Calculated properties

| formula | symmetry | system | method | remark | result |
|---|---|---|---|---|---|
| silicon carbide (SiC) | P6_3mc | silicon interstitial at the 90-degree Si-core basal-plane Shockley partial, 4H polytype, Burgers vector 1/3⟨1-100⟩, line along ⟨11-20⟩, glide plane (0001), core structure: glide set, with the double-period reconstruction, one defect per 12.3 Å of line | HSE06 on r2SCAN geometries | the same calculation in r2SCAN missed its lab check in Si | segregation energy to the dislocation with E_F at VBM + 0.6 eV, sign chosen so that positive means attraction 3.56 eV; segregation energy to the dislocation with E_F at VBM + 2.91 eV, sign chosen so that positive means attraction 5.26 eV |
| silicon (Si) | Fd-3m | N interstitial at the interstitial-type Frank partial dislocation, Burgers vector 1/3⟨111⟩, line along ⟨110⟩, fault plane (111), core structure: 5/7 ring, with every atom fourfold, one defect per 15.4 Å of line | HSE06 on r2SCAN geometries | the same calculation in r2SCAN missed its lab check | E_b to the dislocation (q = 0, E_b > 0 attractive) 2.36 eV; E_b to the dislocation (q = +1, E_b > 0 attractive) 2.32 eV; E_b to the dislocation (q = -1, E_b > 0 attractive) 2.23 eV |
| gallium arsenide (GaAs) | F-43m | substitutional Mg on the Ga site at the As-core 30° Shockley partial, Burgers vector 1/6⟨112⟩, line along ⟨110⟩, glide plane (111), core structure: glide set, with its core atoms paired along the line, one defect per 16.0 Å of line | HSE06 on r2SCAN geometries | the same calculation in r2SCAN missed its lab check in Si; includes the potential of a charged line, which depends on the cell | E_b to the dislocation (q = -1, E_b > 0 attractive) 0.58 eV |
| cobalt (Co) | P6_3/mmc | W replacing Co at the 1/3⟨11-20⟩(0001) edge dislocation, b = 1/3⟨11-20⟩, line direction ⟨1-100⟩, slip plane (0001), one defect per 8.7 Å of dislocation line | RPBE | the same calculation in r2SCAN missed its lab check in other metals | dislocation binding energy E_b (E_b > 0 means attraction) 0.13 eV |
| copper (Cu) | Fm-3m | substitutional In on the Cu site at the 1/2⟨110⟩ 60° dislocation, b = 1/2⟨110⟩, line direction ⟨110⟩, slip plane (111), defect spacing of 7.6 Å along the line | r2SCAN on PBEsol geometries | this method missed its lab check | dislocation binding energy E_b (E_b > 0 means attraction) 0.43 eV |
| rhodium (Rh) | Fm-3m | fluorine interstitial at the 60-degree dislocation with a 1/2⟨110⟩ Burgers vector, b = 1/2⟨110⟩, line direction ⟨110⟩, slip plane (111), defect spacing of 8.0 Å along the line | r2SCAN on PBEsol geometries | this method missed its lab check in other metals | dislocation binding energy E_b (E_b > 0 means attraction) 2.22 eV |
| tungsten (W) | Im-3m | P solute substituting for W at the screw dislocation with Burgers vector 1/2⟨111⟩, slip vector 1/2⟨111⟩, line sense along ⟨111⟩, one defect per 8.2 Å of dislocation length | r2SCAN on PBEsol geometries | this method missed its lab check | dislocation binding energy E_b (E_b > 0 means attraction) 1.33 eV |
| ruthenium (Ru) | P6_3/mmc | Ir replacing Ru at the 1/3⟨11-20⟩(0001) edge dislocation, b = 1/3⟨11-20⟩, line direction ⟨1-100⟩, slip plane (0001), one defect per 9.3 Å of dislocation line | r2SCAN on PBEsol geometries | this method missed its lab check in other metals | dislocation binding energy E_b (E_b > 0 means attraction) 0.07 eV |
| germanium (Ge) | Fd-3m | substitutional As on the Ge site at the 30° Shockley partial dislocation, Burgers vector 1/6⟨112⟩, line along ⟨110⟩, glide plane (111), core structure: glide set, with its core atoms paired along the line, one defect per 16.1 Å of line | r²SCAN | this method missed its lab check in Si | segregation energy to the dislocation with E_F at VBM + 0.09 eV, sign chosen so that positive means attraction 0.17 eV; segregation energy to the dislocation with E_F at VBM + 0.23 eV, sign chosen so that positive means attraction 0.17 eV |
| Ir | Fm-3m | Cr on Ir's site at the 1/2⟨110⟩ edge dislocation, Burgers vector 1/2⟨110⟩, line along ⟨112⟩, glide plane (111), one defect per 9.4 Å of line | r2SCAN on PBEsol geometries | this method missed its lab check in other metals | dislocation binding energy E_b (E_b > 0 means attraction) 0.24 eV |
| Mo | Im-3m | Ar on Mo's site at the 1/2⟨111⟩ edge dislocation, Burgers vector 1/2⟨111⟩, line along ⟨112⟩, glide plane (110), one defect per 7.7 Å of line | RPBE on PBEsol geometries | the same calculation in r2SCAN missed its lab check in other metals | dislocation binding energy E_b (E_b > 0 means attraction) 2.21 eV |
| gallium nitride (GaN) | P6_3mc | N-site P at an a+c mixed threading dislocation (TMD), b = (1/3)⟨11-23⟩, u = [0001], gliding on (1-100), lowest-energy core of those found, linear defect density 1/(10.4 Å) | r²SCAN | this method missed its lab check in Si; the core shifts or is rebuilt, so it depends on the defects' spacing; may not be converged with the cell's size | E_b to the dislocation (q = 0, E_b > 0 attractive) 3.04 eV; E_b to the dislocation (q = +1, E_b > 0 attractive) 3.93 eV |
| tantalum (Ta) | Im-3m | Rh solute substituting for Ta at the screw dislocation with Burgers vector 1/2⟨111⟩, slip vector 1/2⟨111⟩, line sense along ⟨111⟩, one defect per 8.5 Å of dislocation length | GGA-PBEsol | the same calculation in r2SCAN missed its lab check; only the best place tried, as it's hardly bound or is repelled | dislocation binding energy E_b (E_b > 0 means attraction) -0.06 eV |
| aluminum nitride (AlN) | P6_3mc | Si substituting for Al at a c-type threading screw dislocation (TSD), Burgers vector b = [0001], ξ ∥ [0001], most stable core structure found, defect spacing of 10.0 Å along the dislocation line | dielectric-dependent r2SCAN hybrid on r2SCAN geometries | the same calculation in r2SCAN missed its lab check in Si | E_b to the dislocation (q = +1, E_b > 0 attractive) 0.77 eV |